At the LDA on r²SCAN+rVV10 geometries level, a freestanding ($\bar{1}$11)-oriented monoclinic ZrO$_{2}$ (P21/c) thin film with a thickness of 6 cation layers (bare, doped with 1 Nb for Zr and 1 N for O per 44 Å² cell, dopants in the middle layers) (remark: not checked against measurements) shows a Nb incorporation energy from monoclinic NbON with monoclinic ZrO$_{2}$ formed of 0.599 eV per Nb and a vacuum-level step change abs(ΔE$_{vac}$(doped) − ΔE$_{vac}$(undoped)) of 0.04 eV.